| compound | space group | system | functional | remark | result |
|---|---|---|---|---|---|
| WMoS4 | - | two-dimensional (2D) nanosheet | GFN1-xTB (tight binding) | - | harmonic average of the effective mass of holes over crystal directions 1.171 m₀ |
| AuNi3In2 | P-6m2 | - | MACE-MPA-0 (machine-learned potential) | - | compression modulus 97 GPa |
| La2CdGe | Amm2 | - | PET-OMAD-S (machine-learned potential) | - | Hill shear modulus 16.69 GPa; Young's modulus E in the Hill approximation 45.30 GPa; Poisson's ratio from the Hill-averaged bulk and shear moduli 0.357; longitudinal sound velocity vl (polycrystalline) 3.323 km s⁻¹; transverse elastic wave velocity in the polycrystal 1.567 km s⁻¹; elastic-constant Debye temperature TD 172.4 K |
| Sn2GeSi | Pmm2 | +1.5% (100) biaxial strain | PBEsol | - | N(E) within ~0.2 eV of EF 0.088 states/eV per atom; energy difference ΔE with respect to the unstrained lattice 4.275 meV per atom; average in-plane stress (σxx + σyy)/2 (tensile > 0) 1.612 GPa |
| Ta3NbRu4 | I4/mmm | - | PBE | - | formation energy per atom -0.3 eV atom⁻¹ |
| InGaAlP3 | P3m1 | - | PBEsol | without LO-TO splitting | highest phonon wavenumber at q = 0 (without LO–TO splitting) 435 1/cm |
| In2SbP | P-4m2 | with the lattice vectors of In2AsP | r2SCAN0+D4 | - | computed minimum vertical band gap 1.451 eV |
| Al6P4AsSb | Cm | - | GFN1-xTB (tight binding) | - | lowest optical-branch frequency at the BZ center (negative for an imaginary mode) 17.74 1/cm |
| In2GaAlP4 | R3m | -2.4% axial strain in the [11-20] direction | vdW-DF2 | - | electron band mass 0.10 m₀ |
| PtAgCuIn | Pmmm | with the lattice vectors of PtAgCuAl | PBE | - | average nearest-neighbor distance 2.665 Å; average distance from the In site to its 12 nearest neighbors 2.764 Å |
| GaAlN2 | P3m1 | -1% (0001) biaxial strain | PET-OMAD-S (machine-learned potential) | - | mean atomic volume 11 Å³/atom |
| HfWSiGeO8 | Imm2 | - | PBE | doubtful: it includes the strain energy of another functional's geometry | formation energy per atom -2.2 eV atom⁻¹ |
| Mg3Cd4O7 | R3m | - | MACE-MPA-0 (machine-learned potential) | - | elastic stiffness coefficient c44 16.11 GPa; Poisson's ratio from the Hill-averaged bulk and shear moduli 0.377; longitudinal sound velocity vl (polycrystalline) 4.945 km s⁻¹; transverse elastic wave velocity in the polycrystal 2.201 km s⁻¹; elastic-constant Debye temperature TD 300.4 K |
| NaLaTi2O6 (sodium lanthanum titanate) | Pmm2 | - | r2SCAN | doubtful | electron band mass 0.64 m₀ |
| KLiTa2O6 | R3 | - | PBE | - | electron band mass 0.77 m₀ |
| Pb4S3Se | Cmmm | - | PBE | - | mean atomic volume 28 Å³/atom |
| BaSr2Hf3O9 | P-3m1 | - | PBEsol | - | computed energy gap 3.6 eV |
| GeSiAs2O | Cc | -2.4% biaxial strain in the (100) plane | PBEsol | - | mean atomic volume 20 Å³/atom |
| In2GaAlO6 | Cm | +3% biaxial strain in the (001) plane | HSE06 | - | computed energy gap 2.9 eV |
| KLaHfScO6 | F-43m | - | PBEsol | - | N(E) within ~0.2 eV of EF 0.619 states/eV per atom |
| CdZnO2 | P3m1 | with the lattice vectors of MgZnO2 | BLYP | - | lowest optical-branch frequency at the BZ center (negative for an imaginary mode) 29.83 1/cm |
| Bi4Te2Se | R-3m | +1.6% axial strain in the [1-100] direction | PET-OMAD-S+D3(BJ) (machine-learned potential) | - | energy difference ΔE with respect to the unstrained lattice 0.356 meV per atom; longitudinal stress in uniaxial tension (+) or compression (−) 0.316 GPa |
| Se3As2S11 | P-1 | +1.6% axial strain in the [001] direction | PBE+D3(BJ) | - | maximum first-shell bond length around arsenic 2.262 Å; average strain perpendicular to the loading direction -0.203 % |
| fluorite-type silica | - | - | BKS (force field) | - | energy relative to the C2/c phase 853.5 meV per atom |